[PBEsol] B1 FRb (001) surface, film 17.2 angstroms in thickness: ionization energy = 5.4 eV
[PBE] antifluorite K2Se (Fm-3m), (111) surface, 17.2 Å film: calculated band gap = 2.2 eV
[PET-OMat-S (machine-learned potential)] Pt3AuAg (P-1): bulk modulus = 176 GPa
[PBEsol] CGe3 (P-6m2, hexagonal): lattice constant a = 3.599 Å, lattice constant c = 12.38 Å, density = 5.495 g/cm³, mean distance to the nearest neighbour = 2.115 Å, shortest distance between two atoms = 1.587 Å